## the reaction CH3OH* → CH3O* + H* on Ru(0001) precovered with 1.3 dmbd per nm², 1.59 nm² cell, dmbd: 2,3-dimethylbutadiene
optB88-vdW//rev-vdW-DF2 results
remark: the same calculation in rev-vdW-DF2 missed its lab check on clean surfaces' barriers; any barrier to entering the layer is left out
energy of the transition state relative to the gas-phase reactant: -0.07 eV

## MoO2I2(ads) → MoOI2(ads) + O(ads) on Mo(110) at a H precoverage of 10.7 nm⁻², supercell area of 1.12 nm²
optB88-vdW//rev-vdW-DF2 results
remark: the same calculation in rev-vdW-DF2 missed its lab check on clean surfaces' barriers
energy of the transition state relative to the gas-phase reactant: -4.25 eV
energy of the transition state less that on the clean surface, both relative to the gas: 1.50 eV